Simulation summary

Compound & System & Method & Remark & Ti 2p3/2 CLS in the initial-state approximation, relative to the substrate peak [eV] \\
\hline
clean (101) face of TiO$_2$ in the anatase structure & surface Ti atom (bonded to 5 O, and to N of the adsorbate; 0.7 Å below the adsorbate-free surface's top heavy atom; one of 2 alike) beside intact adsorbed SiMe2(NMe2)2, coverage 0.86 per nm² & r2SCAN ΔSCF on r2SCAN+rVV10 geometries & its lab check passed, but had no case like this; less sure for a transition metal in a compound & -0.12 \\